Relaxed structures from a DFT study of these cases:
- solid Fe(C16H22Si2) (C16H22Si2 has SMILES C=C([Si](C)(C)[c-]1cccc1)[Si](C)(C)[c-]1cccc1); molecular crystal
- gaseous Fe(C16H22Si2) (C16H22Si2 has SMILES C=C([Si](C)(C)[c-]1cccc1)[Si](C)(C)[c-]1cccc1)

They can include metastable forms, forms that only their symmetry keeps from distorting, and reference structures, such as a clean host or a free molecule. Many lattices were held, and may come from another functional.

The crystal (Fe(C16H22Si2)), relaxed in rev-vdW-DF2 with the lattice free:
{"group": "P2_1/c", "cell": {"a": 9.702, "b": 12.983, "c": 14.264, "beta": 120.35}, "sites": [["C", "4e", 0.0097, 0.7179, 0.11], ["C", "4e", 0.0116, 0.0635, 0.7393], ["C", "4e", 0.0693, 0.6323, 0.5502], ["C", "4e", 0.0906, 0.1618, 0.0289], ["C", "4e", 0.0934, 0.5037, 0.3324], ["C", "4e", 0.1187, 0.1483, 0.7578], ["C", "4e", 0.1276, 0.2453, 0.4919], ["C", "4e", 0.1339, 0.7071, 0.637], ["C", "4e", 0.1946, 0.5406, 0.0084], ["C", "4e", 0.2473, 0.0392, 0.9061], ["C", "4e", 0.2627, 0.1334, 0.8597], ["C", "4e", 0.2934, 0.0646, 0.3573], ["C", "4e", 0.3025, 0.6752, 0.8801], ["C", "4e", 0.3331, 0.7469, 0.9566], ["C", "4e", 0.4306, 0.6621, 0.2859], ["C", "4e", 0.462, 0.6107, 0.744], ["Fe", "4e", 0.0712, 0.1402, 0.8812], ["H", "4e", 0.0198, 0.6515, 0.1599], ["H", "4e", 0.0457, 0.5748, 0.3455], ["H", "4e", 0.0924, 0.2141, 0.7037], ["H", "4e", 0.1299, 0.0291, 0.5084], ["H", "4e", 0.1309, 0.5641, 0.5454], ["H", "4e", 0.135, 0.6072, 0.0206], ["H", "4e", 0.1713, 0.12, 0.103], ["H", "4e", 0.2358, 0.1357, 0.3627], ["H", "4e", 0.2413, 0.2045, 0.5327], ["H", "4e", 0.2839, 0.0638, 0.277], ["H", "4e", 0.3075, 0.735, 0.0226], ["H", "4e", 0.3167, 0.5363, 0.0789], ["H", "4e", 0.3355, 0.0073, 0.9846], ["H", "4e", 0.3508, 0.599, 0.2806], ["H", "4e", 0.3633, 0.1865, 0.8972], ["H", "4e", 0.3829, 0.6771, 0.4564], ["H", "4e", 0.4109, 0.5327, 0.7267], ["H", "4e", 0.4165, 0.1055, 0.685], ["H", "4e", 0.4212, 0.0695, 0.4195], ["H", "4e", 0.4595, 0.1577, 0.1337], ["H", "4e", 0.4644, 0.6482, 0.2239], ["H", "4e", 0.4745, 0.6345, 0.6744], ["Si", "4e", 0.1973, 0.5525, 0.8782], ["Si", "4e", 0.3348, 0.7073, 0.764]]}

A free molecule (16 C, 1 Fe, 22 H and 2 Si atoms), relaxed in rev-vdW-DF2:
41
pbc="F F F"
H -3.511 -0.744 1.291
H -2.718 -2.407 1.163
H 2.154 -2.329 2.261
H 1.699 -0.623 2.483
H 0.757 -1.9 3.282
H 0.606 -4.203 0.464
H -0.817 -4.006 1.513
H -0.959 -3.743 -0.244
H -3.439 1.67 2.138
H -3.592 1.634 0.362
H -2.84 3.032 1.16
H -0.194 2.857 2.536
H 0.9 1.467 2.35
H -0.5 1.354 3.441
H 1.642 -0.773 -3.974
H 3.599 0.273 -2.414
H 1.961 3.023 -2.533
H -0.067 1.865 -3.911
H -0.218 -1.881 -2.354
H 2.95 -0.197 0.169
H 1.454 2.729 0.107
H -1.824 0.849 -2.12
C -2.583 -1.318 1.181
C -1.373 -0.733 1.073
C 1.299 -1.64 2.359
C -0.301 -3.601 0.628
C -2.937 1.935 1.194
C -0.154 1.757 2.477
C 1.687 -0.817 -2.888
C 2.719 -0.264 -2.064
C 1.083 2.547 -2.1
C 0.011 1.937 -2.828
C 0.704 -1.402 -2.026
C 2.37 -0.512 -0.697
C 0.812 2.388 -0.704
C -0.916 1.401 -1.877
C 1.115 -1.225 -0.653
C -0.435 1.676 -0.544
Si 0.17 -1.793 0.859
Si -1.233 1.145 1.06
Fe 0.918 0.575 -1.62

A free molecule (16 C, 1 Fe, 22 H and 2 Si atoms), relaxed in rev-vdW-DF2:
41
pbc="F F F"
H -0.744 -3.571 1.105
H -2.368 -2.708 1.265
H 3.14 -0.625 2.212
H 1.776 0.497 2.429
H 1.758 -1.084 3.239
H 2.995 -3.028 0.403
H 1.742 -3.724 1.458
H 1.46 -3.588 -0.297
H -3.743 -0.753 2.138
H -3.849 -0.812 0.359
H -4.071 0.731 1.211
H -0.132 1.656 2.422
H -1.195 0.703 3.484
H -1.837 2.122 2.618
H 1.678 0.379 -4.011
H 2.721 2.345 -2.461
H -0.197 3.664 -2.424
H -1.212 1.593 -3.85
H 0.848 -1.618 -2.386
H 2.543 1.558 0.121
H -0.389 3.045 0.202
H -2.024 -0.308 -2.104
C -1.281 -2.615 1.146
C -0.657 -1.425 1.054
C 2.044 -0.563 2.312
C 1.909 -3.087 0.575
C -3.498 -0.21 1.212
C -1.153 1.262 2.535
C 1.773 0.357 -2.927
C 2.323 1.395 -2.108
C -0.63 2.755 -2.012
C -1.168 1.662 -2.765
C 1.335 -0.698 -2.063
C 2.224 0.976 -0.743
C -0.732 2.423 -0.623
C -1.597 0.658 -1.837
C 1.612 -0.332 -0.694
C -1.337 1.117 -0.493
Si 1.212 -1.355 0.819
Si -1.659 0.17 1.085
Fe 0.383 1.035 -1.607
